Computed values

* Y2IrPd3Ga4 (space group P-4m2): r2SCAN interband ε2 at 0.5 eV 90, interband ε2 at 0.75 eV 44, interband ε2 at 1 eV 30, interband ε2 at 1.25 eV 22, interband ε2 at 1.5 eV 18, interband ε2 at 2 eV 13
* MgRh6Zn5 (space group Immm): r2SCAN interband ε2 at 0.5 eV 39, interband ε2 at 0.75 eV 21, interband ε2 at 1 eV 15, interband ε2 at 1.25 eV 10, interband ε2 at 1.5 eV 8.1, interband ε2 at 2 eV 9.6